- intermetallic Nb2TiMo (Fm-3m, cubic): rSCAN theoretical band-gap energy 0.00 eV
- intermetallic CuZn2Al (I-4m2, tetragonal): PET-OMat-S (machine-learned potential) second-order elastic constant C44 4.88 GPa, ν_VRH 0.441, polycrystalline P-wave velocity 4.060 km s⁻¹, transverse elastic wave velocity in the polycrystal 1.321 km s⁻¹, elastic-constant Debye temperature T_D 184.8 K